Computed values

formula & symmetry & theory & bulk modulus [GPa] \\
\hline
hexagonal MgSnS$_2$ & P6$_3$mc & rVV10 & 40 \\
tetragonal BaTaNO$_2$ & P4mm & PBEsol & 150 \\